{"compound": "bare monoclinic HfO2(001)", "system": "surface Hf atom (bonded to 5 O, and to O of the adsorbate; 0.7 Å below the adsorbate-free surface's top heavy atom) beside reacted MoO2Cl2 (split into ClMoO2 (on Hf and O) and Cl (on Hf)), coverage 0.95 per nm²", "method": "r2SCAN ΔSCF on r2SCAN+rVV10 geometries", "remark": "its lab check passed, but had no case like this; the surface is metastable, as it has a lower form; other products may be lower; less sure for a transition metal in a compound", "E_B(Hf 4f7/2) − E_B(substrate Hf 4f7/2) [eV]": -0.13, "Hf 4f7/2 initial-state shift vs. the substrate line [eV]": -0.28, "Hf 4f7/2 XPS shift due to final-state effects, measured from the substrate's own peak [eV]": 0.15}
{"compound": "orthorhombic NiSi", "space_group": "Pnma", "system": "He_i diffusion, on the way He takes a site of Si and pushes that atom out, at the highest saddle for diffusion along [010], He next to 4 Ni and 3 Si, host Si displaced off the lattice sites", "method": "r2SCAN", "remark": "rough, from a coarse k-mesh", "Ω_rel [Å^3]": 10.1}
{"compound": "pseudomorphic Os/Pd(100)", "method": "RPBE", "remark": "the same calculation in r2SCAN+rVV10 missed its lab check on wetting; the program warned about an electronic state; the slab's magnetism may be an artefact", "formation energy per atom of monolayer 1 relative to the unstrained bulk metal (negative = wetting) [eV]": 1.62, "film growth energy per atom for monolayer 2, referenced to the relaxed bulk metal [eV]": -0.32, "film growth energy per atom for monolayer 3, referenced to the relaxed bulk metal [eV]": 0.50, "first-monolayer wetting energy per unit area relative to the bulk metal (negative = wetting) [J/m2]": 3.28, "monolayer binding energy per adatom, relative to atoms in vacuum, for the first ML (> 0 if bound) [eV]": 5.97}
{"compound": "gaseous GaMe(Me-amd)⁻", "system": "singlet, anion of: (N,N'-dimethylacetamidinato)(methyl)gallium", "method": "ωB97X-D3(BJ)", "net atomic charge of gallium in the Hirshfeld scheme [e]": -0.15, "Hirshfeld charge of the methyl ligand [e]": -0.38, "Hirshfeld charge on the N,N'-dimethylacetamidinato ligand [e]": -0.47}
{"compound": "Mo_6 adsorbed on a 2D h-BN monolayer", "system": "unreacted on the surface", "method": "rev-vdW-DF2", "remark": "the same calculation in r2SCAN+rVV10 missed its lab check", "energy of the heaped or upright form less the flat-lying form [eV]": -2.89}
{"compound": "bare AlN(10-10)", "system": "surface N atom (bonded to 3 Al, and to Ga of the adsorbate; 0.1 Å above the adsorbate-free surface's top heavy atom; one of 2 alike) beside reacted GaMe3 (split into CH3Ga (on Al and N) and 2 × CH3 (on Al)), coverage 1.08 per nm²", "method": "HSE06 ΔSCF on r2SCAN+rVV10 geometries", "remark": "its lab check passed, but had no case like this; other products may be lower", "N 1s binding energy (referenced to the vacuum level of the adsorbate-free surface, calibrated to one measured line) [eV]": 401.29, "E_B(N 1s) − E_B(substrate N 1s) [eV]": 0.16}
{"compound": "isolated neutral In–La atom pair", "system": "μ < 0 if La is δ−, lowest-energy electronic solution found", "method": "scalar-relativistic r2SCAN", "dipole at 2.4 Å internuclear separation [D]": 2.17, "dipole at 2.6 Å internuclear separation [D]": 3.22, "dipole at 2.8 Å internuclear separation [D]": 3.60}
{"compound": "isolated neutral Ru–Rh atom pair", "system": "lowest state found, head-on (180° c.m. scattering), c.m. energies", "method": "scalar-relativistic r2SCAN", "remark": "not checked against measurements", "minimum interatomic separation R_min in a collision at 1 eV [Å]": 1.736, "minimum interatomic separation R_min in a collision at 3 eV [Å]": 1.668, "minimum interatomic separation R_min in a collision at 10 eV [Å]": 1.526, "minimum interatomic separation R_min in a collision at 30 eV [Å]": 1.346, "minimum interatomic separation R_min in a collision at 100 eV [Å]": 1.122, "minimum interatomic separation R_min in a collision at 300 eV [Å]": 0.910}